{"formula": "Al(C2H5)2* → Al(C2H5)* + C2H5* on Al/Ni-terminated NiAl(110)", "xc": "harmonic transition-state theory on rev-vdW-DF2", "remark": "this method missed its lab check on barriers; the saddle has no imaginary mode on a rigid slab", "log10 of the forward rate constant in s⁻¹ at 200 °C": 7.0, "log10 of the forward rate constant in s⁻¹ at 300 °C": 7.8, "log10 of the forward rate constant in s⁻¹ at 400 °C": 8.3, "log10 of the reverse rate constant in s⁻¹ at 300 °C, per site at unit coverages": 10.8}
{"formula": "reaction Zr(CH2)* → Zr* + CH2* on Si-terminated ZrSi2(021) (axes c < a < b)", "xc": "harmonic transition-state theory on RPBE//rev-vdW-DF2", "log10 of the forward rate constant in s⁻¹ at 200 °C": 5.3, "log10 of the forward rate constant in s⁻¹ at 300 °C": 6.6, "log10 of the forward rate constant in s⁻¹ at 400 °C": 7.6, "log10 of the reverse rate constant in s⁻¹ at 300 °C, per site at unit coverages": 5.1}
{"formula": "the reaction Ta(N(CH3)2)4(NH2)* + H* → Ta(N(CH3)2)3(NH2)* + HN(CH3)2* on N-terminated ε-TaN(10-11)", "xc": "harmonic transition-state theory on optB88-vdW//rev-vdW-DF2", "remark": "the same calculation in rev-vdW-DF2 missed its lab check on barriers; a much lower path may exist", "log10 of the forward rate coefficient in s⁻¹ per surface site at 200 °C, for unit coverages of the reactants": -17.6, "log10 of the forward rate coefficient in s⁻¹ per surface site at 300 °C, for unit coverages of the reactants": -12.2, "log10 of the forward rate coefficient in s⁻¹ per surface site at 400 °C, for unit coverages of the reactants": -8.4, "log10 of the reverse rate constant in s⁻¹ at 300 °C, per site at unit coverages": -23.3}
{"formula": "reaction Mo((CH3)3CN)(NH)* → Mo((CH3)3CN)N* + H* on Mo/N-terminated β-Mo2N(001)", "xc": "harmonic transition-state theory on rev-vdW-DF2", "remark": "this method missed its lab check on barriers; the program warned about an electronic state", "log10 of the forward rate constant in s⁻¹ at 200 °C": -1.1, "log10 of the forward rate constant in s⁻¹ at 300 °C": 1.4, "log10 of the forward rate constant in s⁻¹ at 400 °C": 3.1, "log10 of the reverse rate constant in s⁻¹ at 300 °C, per site at unit coverages": 4.3}
{"formula": "the reaction CH3I* → CH3* + I* on Al/Ir-terminated IrAl(110)", "xc": "harmonic transition-state theory on rev-vdW-DF2", "remark": "this method missed its lab check on barriers", "log10 of the forward rate constant in s⁻¹ at 200 °C": 4.4, "log10 of the forward rate constant in s⁻¹ at 300 °C": 5.9, "log10 of the forward rate constant in s⁻¹ at 400 °C": 7.0, "log10 of the reverse rate constant in s⁻¹ at 300 °C, per site at unit coverages": -4.3, "base-10 logarithm of the reactive sticking coefficient at 300 °C": -1.8}
{"formula": "loss of one I atom from adsorbed NiI2 to the Ni(111) surface, leaving NiI* and I*", "xc": "harmonic transition-state theory on optB88-vdW//rev-vdW-DF2", "remark": "the same calculation in rev-vdW-DF2 missed its lab check on barriers; the saddle has no imaginary mode on a rigid slab", "log10 of the forward rate constant in s⁻¹ at 200 °C": 9.0, "log10 of the forward rate constant in s⁻¹ at 300 °C": 9.6, "log10 of the forward rate constant in s⁻¹ at 400 °C": 10.0, "log10 of the reverse rate constant in s⁻¹ at 300 °C, per site at unit coverages": 11.6}
{"formula": "conversion of adsorbed Ru(C2H5) and adsorbed oxygen into adsorbed Ru(C2H4) and adsorbed OH on Ru(10-11)", "xc": "harmonic transition-state theory on optB88-vdW//rev-vdW-DF2", "remark": "the same calculation in rev-vdW-DF2 missed its lab check on barriers", "log10 of the forward rate coefficient in s⁻¹ per surface site at 200 °C, for unit coverages of the reactants": 2.2, "log10 of the forward rate coefficient in s⁻¹ per surface site at 300 °C, for unit coverages of the reactants": 3.9, "log10 of the forward rate coefficient in s⁻¹ per surface site at 400 °C, for unit coverages of the reactants": 5.1, "log10 of the reverse rate constant in s⁻¹ at 300 °C, per site at unit coverages": 6.9}
{"formula": "Al(C2H5)I2(ads) → Al(C2H5)I(ads) + I(ads) on Al-terminated θ-phase CuAl2(001)", "xc": "harmonic transition-state theory on RPBE//rev-vdW-DF2", "log10 of the forward rate constant in s⁻¹ at 200 °C": 10.6, "log10 of the forward rate constant in s⁻¹ at 300 °C": 11.0, "log10 of the forward rate constant in s⁻¹ at 400 °C": 11.3, "log10 of the reverse rate constant in s⁻¹ at 300 °C, per site at unit coverages": 11.6, "base-10 logarithm of the reactive sticking coefficient at 300 °C": 0.0}
{"formula": "the reaction CH2CHCCH* → CHCHCCH* + H* on Ni/Si-terminated NiSi(010) (axes b < a < c)", "xc": "harmonic transition-state theory on rev-vdW-DF2", "remark": "this method missed its lab check on barriers", "log10 of the forward rate constant in s⁻¹ at 200 °C": 4.3, "log10 of the forward rate constant in s⁻¹ at 300 °C": 5.9, "log10 of the forward rate constant in s⁻¹ at 400 °C": 7.0, "log10 of the reverse rate constant in s⁻¹ at 300 °C, per site at unit coverages": 5.9, "base-10 logarithm of the reactive sticking coefficient at 300 °C": 0.0}
{"formula": "the reaction Mo((CH3)3CN)2(N(CH3)2)2* → Mo((CH3)3CN)(N(CH3)2)2* + (CH3)3CN* on Mo(110) precovered with 4.6 H per nm²", "case": "1.75 nm² cell", "xc": "harmonic transition-state theory on rev-vdW-DF2", "remark": "this method missed its lab check on clean surfaces' barriers; may be too fast, as any rise to the separated fragments isn't counted", "log10 of the forward rate constant in s⁻¹ at 200 °C": 7.9, "log10 of the forward rate constant in s⁻¹ at 300 °C": 8.9, "log10 of the forward rate constant in s⁻¹ at 400 °C": 9.6, "decadic logarithm of the reactive sticking coefficient at 300 °C in the absence of blocking by the layer": 0.0}
{"formula": "loss of one O atom from adsorbed CH3C(CH)NC(CH3)(O)NC(CH2)CH2 to the Cu(111) surface, leaving CH3C(CH)NC(CH3)NC(CH2)CH2* and O*", "xc": "harmonic transition-state theory on r2SCAN+rVV10//rev-vdW-DF2", "remark": "the same calculation in rev-vdW-DF2 missed its lab check on barriers", "log10 of the forward rate constant in s⁻¹ at 200 °C": 9.3, "log10 of the forward rate constant in s⁻¹ at 300 °C": 10.0, "log10 of the forward rate constant in s⁻¹ at 400 °C": 10.5, "log10 of the reverse rate constant in s⁻¹ at 300 °C, per site at unit coverages": 3.8}
{"formula": "reaction SiF4* → SiF3* + F* on Ru/Si-terminated CsCl-type RuSi(110)", "xc": "harmonic transition-state theory on optB88-vdW//rev-vdW-DF2", "remark": "the same calculation in rev-vdW-DF2 missed its lab check on barriers; DFT didn't follow the whole path", "log10 of the forward rate constant in s⁻¹ at 200 °C": 2.5, "log10 of the forward rate constant in s⁻¹ at 300 °C": 4.1, "log10 of the forward rate constant in s⁻¹ at 400 °C": 5.3, "log10 of the reverse rate constant in s⁻¹ at 300 °C, per site at unit coverages": 1.1, "base-10 logarithm of the reactive sticking coefficient at 300 °C": -8.5}